Calculated properties

Q: What does DFT (r2SCAN) give for Cs3CdH4F [I4/mcm]?
A: The calculated band gap is 4.19 eV.

Q: What does DFT (r2SCAN) give for Mn3PtH [P-4m2, tetragonal]?
A: The net moment is 0.00 μB/atom.

Task: estimate the DFT (r2SCAN) result for ordered Ba0.75Ca0.25F2 [Pm-3m, cubic].
Answer: static permittivity 8.5

Q: What does hybrid DFT (HSE06) give for Ca3SnSe4 [P4/mmm]?
A: The calculated least direct gap is 0.65 eV.

Task: estimate the DFT (r2SCAN) result for Na5TiNb3O12 [P3, trigonal].
Answer: highest vibration at Γ, without the longitudinal shift 884 cm⁻¹, scattering efficiency of the strongest Raman line between 120 and 400 cm⁻¹ 541.7 10⁻⁹ per cm and steradian, scattering efficiency of all the Raman lines between 120 and 400 cm⁻¹, longitudinal ones aside 3719.6 10⁻⁹ per cm and steradian and share of the strongest Raman line between 120 and 400 cm⁻¹ in the spectrum's area 7 %

Task: estimate the hybrid DFT (HSE06) result for SrGaH5 [R-3c, rhombohedral].
Answer: calculated band gap 3.87 eV

Q: What does DFT (PBE) give for CaOsBeH6 [R3m]?
A: The calculated least direct gap is 2.43 eV.

Task: estimate the DFT (r2SCAN) result for KNa(IO3)2 [Pc, monoclinic].
Answer: energy of formation -0.95 eV/atom

Task: estimate the r2SCAN+rVV10 result for Li3LaAs2 [P-3m1, trigonal].
Answer: density 4.49 g/cm³, energy above competing phases -22 meV/atom and cohesive energy 3.71 eV/atom

Task: estimate the hybrid DFT (HSE06) result for HgSbAsS4 [P1].
Answer: calculated least direct gap 2.12 eV

Task: estimate the r2SCAN+rVV10 result for CdSnSBr2 [Cmcm, orthorhombic].
Answer: net moment 0.00 μB/atom

Task: estimate the DFT (r2SCAN) result for InI [Cmcm, orthorhombic].
Answer: electronic permittivity 8.20, lowest optical vibration at Γ 18 cm⁻¹, highest vibration at Γ, with the longitudinal shift 108 cm⁻¹ and mean frequency of the polar vibrations 37 cm⁻¹
As measured, InI (Cmcm) has an electronic permittivity of 7.7.

Q: What does G0W0@r2SCAN (with r2SCAN's spin-orbit coupling added) give for Cs3AuI2 [I4/mmm, tetragonal]?
A: The calculated least direct gap by G0W0 with spin-orbit coupling is 5.06 eV and the calculated excess of the least direct gap over the band gap by G0W0 with spin-orbit coupling is 0.00 eV.

Task: estimate the DFT (r2SCAN) result for laurionite (Pb(OH)Cl).
Answer: calculated band gap 3.85 eV

Q: What does r2SCAN+rVV10 give for Ba3SbF4 [P4/mmm, tetragonal]?
A: The volume is 24.3 Å³/atom.

Task: estimate the the learned potential PET-MAD, at its own relaxed structure and not DFT's result for K2NaBF6 [I-42m, tetragonal].
Answer: volume in a learned potential, at its own relaxed structure 14.97 Å³ per atom, formation energy in a learned potential, at its own relaxed structures -3.089 eV per atom and energy above rivals in a learned potential, at its own relaxed structures 59 meV per atom

Task: estimate the DFT (PBEsol) result for RhTe [P6_3/mmc, hexagonal].
Answer: energy of formation -0.32 eV/atom

Q: What does r2SCAN+rVV10 give for antifluorite Rb2Se [Fm-3m]?
A: The cooling rate of a hot electron by polar phonons is 1.115 eV/ps, the time between a hot electron's emissions of polar phonons is 7.6 fs, the mass of a hot electron is 0.344 mₑ and the difference 1/ε∞ − 1/ε0 behind the cooling is 0.1399.

Task: estimate the DFT (r2SCAN) result for Sn2Re6Se11 [R-3c, rhombohedral].
Answer: volume 22.8 Å³/atom

Task: estimate the anisotropic Eliashberg theory in r2SCAN result for YNb4TcRu4 [R-3m, rhombohedral].
Answer: superconducting temperature by anisotropic Eliashberg theory in r2SCAN 13.4 K

Q: What does BEEF-vdW give for HfCuSiP [P4/nmm, tetragonal] (compare: unasked)?
A: The formation energy in BEEF-vdW is -0.627 eV per atom and the spread of the formation energy over BEEF-vdW's ensemble is 0.152 eV per atom.

Task: estimate the DFT (r2SCAN) result for Ge3TeI2Br2 [C2, monoclinic].
Answer: net moment 0.00 μB/atom

Q: What does r2SCAN+rVV10 give for TlPb2BiTe4 [Cmmm, orthorhombic]?
A: The static permittivity is 151.6.

Task: estimate the a symmetry test for piezoelectricity result for Cs2PbCl2F2 [I4/mmm, tetragonal].
Answer: largest piezoelectric shear coefficient 0.0 pC/N